{"compound": "rhombohedral ZnCdSeTe", "space_group": "R3m, #160", "system": "point defect Ag_{Zn}, substituted fraction x = 1/7", "method": "LDA", "a [Å]": 4.191, "unit-cell edge length c [Å]": 21.27, "average bond length at the dopant site (4 nearest neighbors) [Å]": 2.638, "volume change per atom [%]": -0.207}
{"compound": "kesterite-type SnNiCu2Se4", "system": "point defect Bi_{Sn}, substituted fraction x = 1/4", "method": "PBEsol", "a [Å]": 5.569, "unit-cell edge length c [Å]": 11.17, "average bond length at the dopant site (4 nearest neighbors) [Å]": 2.746, "volume change per atom [%]": 0.912}